Compound  Symmetry  Functional  Mass of Mg taken up in step 1 relative to initial sample mass [%]
ThCuAs2  P4/nmm  r2SCAN  2.7
Hf4C3O  Cmmm  r2SCAN  1.3